Computed values

FeMn2O6Ti in R3 was studied in DFT-PBEsol, where its density of states within about 0.2 eV of the Fermi energy equals 0.507 states/eV per atom, its spin polarization ratio near the Fermi energy equals -76.88 %, its maximum spin magnetic moment on a single atom equals 3.771 μ_B, its Poisson's ratio (Voigt–Reuss–Hill average) equals 0.335, its longitudinal sound velocity vl (polycrystalline) equals 7.092 km/s and its transverse sound velocity vt of the polycrystalline aggregate equals 3.534 km/s.

B2Co3Sm in P6/mmm was studied in PBEsol+SOC, where its density of states within about 0.2 eV of the Fermi energy equals 1.801 states/eV per atom, its maximum spin magnetic moment on a single atom equals 5.221 μ_B and its magnitude of the largest atomic orbital magnetic moment equals 2.134 μ_B.

IrCuZnGa in I-4m2 (+2.4% biaxial strain in the (001) plane) was studied in DFT (LDA), where its density of states within about 0.2 eV of the Fermi energy equals 0.353 states/eV per atom and its average Fermi velocity equals 7.016 10⁵ m/s.

FeSnY3 in Pm-3m was studied in BLYP, where its density of states within about 0.2 eV of the Fermi energy equals 0.793 states/eV per atom.